Relaxed structures from a DFT study of Au on Ga's site at the Ga core of the Frank partial of vacancy type in GaAs (F-43m)

They can include metastable forms and reference structures, such as a clean host or a free molecule. Learned potentials proposed many of the starting structures, and made any amorphous part.

The defect in the dipole's cell (As308AuGa307, net moment 2 μB), relaxed in r2SCAN with forces of up to 0.14 eV/Å left:
616
Lattice="21.3215 -21.2769 -1.8854 20.0624 21.2769 1.9412 0 0 16.0337" pbc="T T T"
As 23.966 -11.878 0.049
Ga 26.285 -11.049 0.026
As 26.283 -8.591 0.03
Ga 28.53 -7.626 -0.001
As 33.066 -7.479 0.034
Ga 7.862 -6.637 0.044
As 28.495 -5.22 0.016
Ga 24.015 -4.54 0.04
As 7.913 -4.168 0.033
Ga 30.56 -3.92 0.035
Ga 10.277 -3.614 -0.031
Ga 3.344 -2.956 0.032
As 24.117 -2.107 0.038
Ga 26.385 -1.227 0.018
As 3.492 -0.472 0.043
As 37.703 -0.352 0.05
As 19.102 -18.339 0.091
Ga 21.487 -17.581 0.094
As 21.581 -15.117 0.072
Ga 23.937 -14.342 0.059
Ga 16.95 -14.091 0.077
As 17.003 -11.626 0.07
Ga 19.35 -10.943 0.065
Ga 12.43 -10.396 0.078
As 19.381 -8.494 0.063
As 12.446 -7.941 0.09
Ga 21.704 -7.751 0.052
Ga 14.815 -7.385 0.059
Ga 35.254 -6.246 0.052
As 21.714 -5.306 0.053
As 14.85 -4.954 0.061
Ga 17.196 -4.325 0.067
As 35.228 -3.739 0.061
Ga 37.582 -2.853 0.065
As 17.253 -1.906 0.089
Ga 29.588 -1.711 0.056
Ga 19.568 -1.171 0.068
Ga 12.706 -0.594 0.095
Ga 14.961 2.116 0.217
As 12.607 1.736 0.87
Ga 9.472 7.56 1.784
As 7.358 6.178 1.937
As 14.093 7.65 1.922
As 9.531 10.015 1.874
Ga 11.685 11.318 1.907
Ga 27.455 -14.301 2.034
As 27.465 -11.802 2.039
Ga 29.676 -10.648 2.013
As 29.73 -8.195 2.029
Ga 25.152 -7.768 2.039
Ga 31.852 -6.839 2.039
As 25.153 -5.318 2.041
Ga 27.415 -4.388 2.025
As 31.87 -4.383 2.031
As 4.499 -3.834 2.033
Ga 6.889 -3.165 2.034
Au 33.83 -2.751 2.042
As 27.74 -1.96 2.029
Ga 23.008 -1.248 2.047
As 7.17 -0.652 2.023
As 34.114 -0.223 2.037
Ga 4.809 0.316 2.021
Ga 31.917 1.026 2.026
As 23 1.18 2.044
Ga 25.31 1.951 2.032
As 4.966 2.816 2.01
As 32.158 3.509 2.02
Ga 7.374 3.603 2.017
Ga 34.547 4.049 2.023
As 25.309 4.359 2.022
As 18.542 4.524 2.044
Ga 27.655 4.927 2.019
Ga 20.83 5.305 2.026
As 34.655 6.535 2.012
As 27.728 7.362 2.005
As 20.847 7.744 1.993
Ga 30.105 7.871 2.007
Ga 23.162 8.481 1.996
Ga 16.337 8.583 1.963
As 30.124 10.328 1.999
As 23.187 10.925 1.983
As 16.303 11.025 1.952
Ga 25.526 11.607 1.989
Ga 18.607 11.869 1.965
As 25.56 14.054 1.979
As 18.627 14.325 1.958
Ga 20.967 15.105 1.967
As 21.033 17.565 1.962
As 22.676 -18.409 2.102
Ga 17.943 -17.475 2.096
As 25.114 -15.153 2.067
As 18.067 -14.999 2.081
Ga 20.427 -14.272 2.078
As 20.481 -11.809 2.068
As 13.548 -11.325 2.071
Ga 22.816 -11.044 2.056
Ga 15.901 -10.709 2.074
As 22.841 -8.586 2.053
As 15.924 -8.259 2.075
As 8.957 -7.562 2.055
Ga 18.272 -7.618 2.068
Ga 11.307 -6.957 2.064
As 18.299 -5.182 2.072
As 11.325 -4.474 2.07
Ga 20.614 -4.45 2.06
Ga 13.734 -4.111 2.067
As 20.699 -2.015 2.061
As 13.711 -1.717 2.076
Ga 16.089 -1.075 2.081
Ga 38.943 0.453 2.053
As 16.263 1.317 2.093
Ga 18.53 2.094 2.062
Ga 13.996 5.257 2.127
As 11.572 4.74 2.535
As 12.75 1.498 3.387
As 10.849 6.876 3.661
Ga 12.896 8.273 3.905
As 12.889 10.704 3.923
As 15.13 14.254 3.945
As 19.963 20.877 3.949
Ga 26.272 -11.048 4.045
As 26.275 -8.589 4.048
As 12.448 -7.93 4.045
Ga 28.506 -7.593 4.032
As 33.075 -7.489 4.038
As 28.488 -5.196 4.038
Ga 24.019 -4.542 4.049
Ga 30.567 -3.914 4.034
As 35.234 -3.739 4.03
Ga 3.344 -2.96 4.028
Ga 29.589 -1.709 3.987
Ga 26.388 -1.233 4.046
As 3.497 -0.476 4.001
Ga 1.157 0.394 3.996
As 30.559 0.5 4.026
Ga 35.37 0.562 4.03
As 26.414 1.149 4.044
Ga 21.87 2.019 4.049
Ga 15.047 2.11 4.028
As 8.555 2.611 4.045
As 35.627 3.084 4.04
Ga 3.744 3.647 3.996
As 28.744 4.117 4.043
As 21.92 4.454 4.036
Ga 31.129 4.493 4.041
Ga 24.228 5.193 4.041
Ga 17.435 5.347 4.046
As 31.213 6.95 4.02
Ga 33.577 7.492 4.02
As 24.275 7.623 4.001
As 17.44 7.779 3.987
Ga 26.614 8.278 3.988
Ga 19.735 8.588 3.998
As 26.642 10.712 3.987
As 19.746 11.036 3.976
Ga 29.016 11.255 4
Ga 15.123 11.778 3.952
Ga 22.072 11.798 3.984
As 22.114 14.255 3.973
Ga 24.468 14.97 3.984
Ga 17.446 15.136 3.957
As 17.474 17.605 3.952
Ga 19.849 18.4 3.959
As 19.106 -18.343 4.102
Ga 21.491 -17.585 4.107
As 21.579 -15.121 4.085
Ga 23.934 -14.346 4.075
Ga 16.945 -14.1 4.084
As 23.958 -11.881 4.063
As 17.002 -11.635 4.076
Ga 19.348 -10.947 4.073
Ga 12.436 -10.384 4.061
As 19.382 -8.497 4.07
Ga 21.705 -7.754 4.06
Ga 14.814 -7.365 4.085
Ga 7.855 -6.633 4.059
Ga 35.26 -6.241 4.062
As 21.717 -5.309 4.061
As 14.841 -4.929 4.095
Ga 17.192 -4.321 4.077
As 7.898 -4.161 4.063
Ga 37.582 -2.858 4.065
As 24.118 -2.109 4.052
As 17.253 -1.903 4.067
Ga 19.567 -1.165 4.055
Ga 12.711 -0.786 4.135
As 37.703 -0.354 4.054
Ga 8.246 0.111 4.147
As 19.57 1.266 4.091
As 15.174 4.503 4.088
Ga 10.267 -3.638 4.177
Ga 11.029 3.089 4.251
As 10.353 -1.22 4.816
Ga 28.633 1.822 4.794
Ga 9.557 7.319 5.786
As 9.597 9.864 5.831
As 7.346 6.141 5.901
As 13.994 7.519 5.938
Ga 11.686 11.299 5.928
Ga 27.491 -14.317 6.047
As 27.486 -11.811 6.036
Ga 29.714 -10.676 5.955
As 29.772 -8.199 6.004
Ga 31.894 -6.793 6.03
As 31.892 -4.281 6.046
As 4.464 -3.849 6.041
Ga 34.087 -2.962 6.043
As 27.764 -1.954 6.041
As 34.139 -0.337 6.037
Ga 4.662 0.336 6.03
Ga 31.949 0.867 6.035
As 22.955 1.169 6.049
Ga 25.236 1.912 6.037
As 4.95 2.818 5.999
As 32.158 3.415 6.028
Ga 7.374 3.595 6.018
Ga 34.528 4.038 6.04
As 25.348 4.342 6.027
Ga 27.678 5.061 6.024
Ga 20.814 5.294 6.041
As 34.649 6.524 6.029
As 27.713 7.459 6.012
As 20.859 7.736 5.998
Ga 30.108 7.891 6.017
Ga 16.249 8.515 5.98
Ga 23.171 8.482 6.003
As 30.132 10.344 6.008
As 23.188 10.924 5.989
As 16.279 10.978 5.96
Ga 25.532 11.587 5.997
Ga 18.586 11.847 5.975
As 25.559 14.04 5.99
As 18.617 14.309 5.962
Ga 20.959 15.097 5.972
As 21.031 17.559 5.961
As 22.689 -18.408 6.115
Ga 17.934 -17.489 6.102
As 25.134 -15.152 6.076
As 18.058 -15.008 6.09
Ga 20.418 -14.277 6.086
As 20.476 -11.812 6.078
As 13.536 -11.306 6.079
Ga 22.81 -11.044 6.068
Ga 15.898 -10.724 6.08
As 22.838 -8.585 6.065
As 15.925 -8.28 6.077
Ga 25.147 -7.765 6.054
As 8.971 -7.569 6.062
Ga 18.269 -7.624 6.075
Ga 11.356 -7.086 6.077
As 25.154 -5.314 6.053
As 18.295 -5.19 6.077
As 11.41 -4.659 6.084
Ga 20.608 -4.457 6.065
Ga 27.413 -4.378 6.052
Ga 13.746 -4.007 6.101
Ga 6.831 -3.166 6.064
As 20.669 -2.023 6.067
As 13.86 -1.564 6.142
Ga 22.982 -1.258 6.053
Ga 16.21 -1.032 6.088
As 6.922 -0.637 6.084
Ga 38.955 0.45 6.055
As 16.064 1.37 6.134
Ga 18.396 2.11 6.08
As 18.513 4.536 6.07
Ga 13.9 5.071 6.073
As 12.109 3.428 6.385
As 10.383 -1.184 7.343
Ga 28.624 1.827 7.269
As 10.704 6.854 7.843
Ga 12.83 8.19 7.937
As 12.875 10.65 7.937
Ga 26.286 -11.045 8.044
As 26.29 -8.588 8.049
Ga 28.538 -7.623 8.023
As 33.067 -7.464 8.046
As 28.513 -5.214 8.04
As 7.912 -4.167 8.049
Ga 30.558 -3.891 8.049
Ga 10.277 -3.613 7.985
Ga 3.348 -2.957 8.047
Ga 29.558 -1.702 8.046
Ga 26.381 -1.231 8.032
Ga 8.332 0.207 7.964
Ga 1.157 0.396 8.035
As 30.544 0.498 8.034
As 26.41 1.151 8.032
As 8.585 2.819 8.046
As 35.617 3.047 8.039
Ga 3.766 3.649 8.005
As 28.74 4.122 8.011
As 21.928 4.451 8.04
Ga 31.129 4.482 8.016
Ga 24.233 5.191 8.015
As 31.212 6.943 8.018
Ga 33.571 7.505 8.026
As 24.272 7.622 8.013
As 17.449 7.779 7.98
Ga 26.612 8.274 8.033
Ga 19.742 8.585 7.991
As 26.638 10.708 8.012
As 19.747 11.033 7.98
Ga 29.009 11.253 8.011
Ga 15.108 11.751 7.958
Ga 22.071 11.794 7.99
As 15.135 14.236 7.952
As 22.106 14.248 7.98
Ga 24.455 14.959 7.987
Ga 17.452 15.128 7.963
As 17.491 17.599 7.954
Ga 19.866 18.401 7.965
As 19.991 20.879 7.957
As 19.103 -18.343 8.108
Ga 21.489 -17.582 8.111
As 21.581 -15.118 8.089
Ga 23.937 -14.341 8.076
Ga 16.945 -14.099 8.094
As 23.967 -11.877 8.067
As 17 -11.633 8.087
Ga 19.346 -10.947 8.082
Ga 12.428 -10.395 8.094
As 19.379 -8.497 8.079
As 12.445 -7.941 8.107
Ga 21.701 -7.753 8.07
Ga 14.814 -7.385 8.076
Ga 7.862 -6.636 8.06
Ga 35.271 -6.267 8.068
As 21.712 -5.308 8.069
As 14.85 -4.954 8.078
Ga 24.013 -4.541 8.057
Ga 17.196 -4.324 8.084
As 35.278 -3.741 8.075
Ga 37.632 -2.854 8.073
As 24.112 -2.108 8.054
As 17.253 -1.906 8.105
Ga 19.568 -1.17 8.084
Ga 12.706 -0.594 8.111
As 3.494 -0.472 8.06
As 37.708 -0.355 8.065
Ga 35.357 0.512 8.053
As 19.576 1.26 8.053
Ga 21.874 2.017 8.055
As 15.116 4.519 8.117
Ga 17.391 5.349 8.079
Ga 14.962 2.116 8.233
Ga 10.73 4.35 8.16
As 12.607 1.737 8.887
Ga 9.472 7.563 9.802
As 14.095 7.648 9.941
As 9.532 10.021 9.89
Ga 11.685 11.326 9.928
Ga 29.686 -10.63 10.03
As 29.76 -8.168 10.046
Ga 27.413 -4.386 10.04
As 27.736 -1.957 10.045
As 7.171 -0.652 10.04
Ga 4.81 0.316 10.038
Ga 31.88 0.992 10.045
Ga 25.309 1.95 10.048
As 4.967 2.817 10.027
As 32.158 3.477 10.037
Ga 7.374 3.604 10.035
Ga 34.543 4.034 10.04
As 25.308 4.359 10.039
Ga 27.653 4.927 10.036
Ga 20.831 5.304 10.042
As 7.358 6.18 9.955
As 34.65 6.523 10.029
As 27.727 7.361 10.021
As 20.847 7.744 10.009
Ga 30.104 7.868 10.024
Ga 23.162 8.481 10.013
Ga 16.339 8.58 9.979
As 30.124 10.326 10.016
As 23.187 10.925 9.999
As 16.308 11.021 9.968
Ga 25.526 11.606 10.006
Ga 18.611 11.866 9.981
As 25.56 14.054 9.995
As 18.632 14.322 9.972
Ga 20.972 15.105 9.983
As 21.038 17.564 9.976
As 22.678 -18.408 10.119
Ga 17.936 -17.49 10.111
As 25.116 -15.15 10.083
As 18.061 -15.01 10.097
Ga 20.422 -14.277 10.094
Ga 27.457 -14.294 10.051
As 20.478 -11.813 10.084
As 27.472 -11.793 10.056
As 13.546 -11.327 10.086
Ga 22.814 -11.046 10.073
Ga 15.899 -10.711 10.09
As 22.841 -8.588 10.07
As 15.923 -8.26 10.091
Ga 25.15 -7.769 10.055
As 8.957 -7.561 10.072
Ga 18.27 -7.619 10.084
Ga 11.307 -6.957 10.081
Ga 31.894 -6.793 10.055
As 25.154 -5.318 10.057
As 18.298 -5.182 10.088
As 11.324 -4.474 10.087
Ga 20.613 -4.45 10.076
As 31.889 -4.283 10.055
Ga 13.734 -4.111 10.084
As 4.5 -3.834 10.051
Ga 6.89 -3.165 10.052
Ga 34.051 -2.934 10.064
As 20.697 -2.015 10.077
As 13.711 -1.717 10.092
Ga 23.005 -1.247 10.063
Ga 16.089 -1.075 10.098
As 34.069 -0.305 10.056
Ga 38.946 0.453 10.068
As 22.999 1.18 10.06
As 16.264 1.317 10.109
Ga 18.531 2.094 10.079
As 18.543 4.524 10.06
Ga 13.997 5.255 10.144
As 11.572 4.741 10.553
As 12.751 1.498 11.403
As 10.85 6.877 11.678
Ga 12.898 8.272 11.921
As 12.891 10.704 11.939
Ga 28.513 -7.59 12.042
As 28.498 -5.192 12.05
Ga 3.347 -2.96 12.048
Ga 29.555 -1.699 12.036
As 3.499 -0.476 12.018
Ga 1.159 0.395 12.013
Ga 15.047 2.109 12.045
As 35.617 3.051 12.048
Ga 3.746 3.649 12.013
As 31.212 6.941 12.033
Ga 33.574 7.491 12.033
As 24.275 7.623 12.018
As 17.442 7.778 12.004
Ga 26.614 8.277 12.004
Ga 19.737 8.587 12.015
As 26.642 10.712 12.003
As 19.748 11.035 11.993
Ga 29.015 11.256 12.016
Ga 15.129 11.766 11.969
Ga 22.074 11.798 12.001
As 15.145 14.243 11.961
As 22.116 14.254 11.991
Ga 24.47 14.97 12.001
Ga 17.461 15.128 11.974
As 17.499 17.597 11.968
Ga 19.866 18.399 11.976
As 19.966 20.876 11.966
As 19.106 -18.343 12.119
Ga 21.491 -17.585 12.123
As 21.58 -15.12 12.101
Ga 23.935 -14.345 12.091
Ga 16.945 -14.1 12.098
As 23.959 -11.879 12.079
As 17.001 -11.634 12.091
Ga 26.273 -11.045 12.06
Ga 19.348 -10.947 12.088
Ga 12.436 -10.384 12.076
As 26.28 -8.585 12.061
As 19.381 -8.497 12.086
As 12.448 -7.929 12.061
Ga 21.704 -7.754 12.075
As 33.072 -7.478 12.059
Ga 14.814 -7.365 12.101
Ga 7.855 -6.633 12.076
Ga 35.271 -6.269 12.075
As 21.715 -5.31 12.077
As 14.841 -4.928 12.111
Ga 24.016 -4.543 12.063
Ga 17.192 -4.321 12.093
As 7.898 -4.161 12.081
Ga 30.554 -3.888 12.055
As 35.276 -3.742 12.061
Ga 37.629 -2.851 12.082
As 24.113 -2.11 12.069
As 17.253 -1.903 12.083
Ga 19.567 -1.165 12.072
Ga 26.382 -1.235 12.064
As 37.707 -0.354 12.072
As 30.544 0.499 12.057
Ga 35.356 0.515 12.059
As 26.409 1.147 12.062
As 19.57 1.266 12.108
Ga 21.871 2.019 12.066
As 8.555 2.612 12.062
As 28.741 4.117 12.06
As 15.175 4.502 12.104
As 21.921 4.453 12.053
Ga 31.128 4.481 12.055
Ga 24.228 5.192 12.059
Ga 17.436 5.345 12.063
Ga 10.267 -3.638 12.194
Ga 12.711 -0.786 12.152
Ga 8.246 0.111 12.165
Ga 11.03 3.089 12.268
As 10.354 -1.22 12.833
Ga 28.623 1.826 12.818
Ga 9.557 7.321 13.802
As 9.597 9.869 13.848
As 7.346 6.142 13.917
Ga 11.685 11.303 13.941
Ga 29.714 -10.676 13.974
As 29.772 -8.199 14.017
Ga 4.662 0.337 14.048
As 4.95 2.819 14.016
As 32.158 3.417 14.047
Ga 7.374 3.596 14.034
Ga 34.528 4.039 14.044
As 25.348 4.342 14.045
Ga 27.678 5.062 14.042
As 34.648 6.525 14.039
As 13.996 7.517 13.954
As 27.713 7.46 14.029
As 20.86 7.735 14.016
Ga 30.108 7.892 14.029
Ga 16.25 8.512 13.998
Ga 23.172 8.482 14.02
As 30.132 10.344 14.023
As 23.188 10.923 14.007
As 16.282 10.975 13.979
Ga 25.532 11.587 14.014
Ga 18.589 11.843 13.993
As 25.559 14.04 14.008
As 18.621 14.307 13.983
Ga 20.964 15.096 13.991
As 21.034 17.558 13.983
As 22.688 -18.407 14.132
Ga 17.941 -17.474 14.117
As 25.134 -15.152 14.092
As 18.064 -14.996 14.106
Ga 20.422 -14.271 14.103
Ga 27.491 -14.317 14.064
As 20.478 -11.808 14.094
As 27.486 -11.811 14.051
As 13.537 -11.304 14.094
Ga 22.812 -11.042 14.083
Ga 15.899 -10.722 14.095
As 22.839 -8.584 14.08
As 15.925 -8.278 14.093
Ga 25.147 -7.764 14.065
As 8.971 -7.569 14.078
Ga 18.27 -7.623 14.092
Ga 11.357 -7.086 14.094
Ga 31.893 -6.794 14.06
As 25.152 -5.314 14.069
As 18.295 -5.189 14.094
As 11.41 -4.659 14.101
Ga 20.609 -4.457 14.082
Ga 27.41 -4.377 14.052
As 31.887 -4.282 14.057
Ga 13.747 -4.008 14.118
As 4.464 -3.849 14.061
Ga 6.832 -3.166 14.082
Ga 34.075 -2.956 14.079
As 20.669 -2.023 14.084
As 27.763 -1.953 14.062
Ga 22.983 -1.259 14.072
Ga 16.21 -1.032 14.105
As 6.922 -0.637 14.101
As 34.137 -0.334 14.076
Ga 38.955 0.45 14.081
Ga 31.946 0.87 14.058
As 22.954 1.168 14.068
Ga 25.236 1.911 14.057
Ga 18.396 2.109 14.097
As 18.514 4.536 14.088
Ga 13.9 5.069 14.09
Ga 20.814 5.293 14.059
As 13.86 -1.564 14.159
As 16.064 1.37 14.151
As 12.11 3.426 14.402
Ga 28.633 1.825 15.293
As 10.383 -1.185 15.36
As 10.704 6.854 15.858
As 12.875 10.65 15.948
Ga 8.332 0.207 15.981
As 35.626 3.083 16.046
Ga 3.765 3.649 16.022
As 28.743 4.124 16.028
Ga 31.13 4.495 16.031
Ga 24.233 5.191 16.032
As 31.212 6.953 16.032
Ga 33.573 7.507 16.04
As 24.273 7.622 16.03
As 17.449 7.779 16
Ga 12.83 8.19 15.951
Ga 26.613 8.275 16.05
Ga 19.742 8.585 16.009
As 26.639 10.708 16.03
As 19.747 11.032 15.999
Ga 29.01 11.253 16.027
Ga 15.107 11.752 15.975
Ga 22.072 11.793 16.008
As 15.133 14.238 15.97
As 22.106 14.248 15.999
Ga 24.455 14.959 16.005
Ga 17.45 15.128 15.984
As 17.484 17.6 15.98
Ga 19.863 18.402 15.987
As 19.99 20.879 15.974
Ga 1.155 0.396 16.053
As 30.555 0.5 16.064
Ga 35.368 0.564 16.082
As 26.414 1.154 16.051
As 19.576 1.26 16.07
Ga 21.874 2.017 16.073
As 8.584 2.819 16.062
As 15.116 4.519 16.134
As 21.929 4.451 16.057
Ga 17.391 5.349 16.096
Ga 10.729 4.35 16.176
